First-principles data

[MS-B86bl] CrB-type YCo: density of states within about 0.2 eV of the Fermi level = 0.996 states/eV per atom, mean Fermi velocity = 1.776 10⁵ m/s